We ran HSE06 on orthorhombic Ba1 F5 Sb1 (Pbcm) and found that its calculated least direct gap is 6.23 eV and its calculated band gap with spin-orbit coupling is 6.09 eV. We ran HSE06 on BaTiOF4 (Pca21) and found that its calculated least direct gap is 6.04 eV, its calculated band gap with spin-orbit coupling is 6.03 eV, its density is 4.21 g/cm³ and its energy above competing phases is 40 meV/atom. When CuPt-ordered GaAlAs2 (R3m) is calculated with r2SCAN+rVV10, the calculated least direct gap is 1.37 eV. When CdI2-type silicon(IV) sulfide is calculated with HSE06, the calculated least direct gap is 2.85 eV.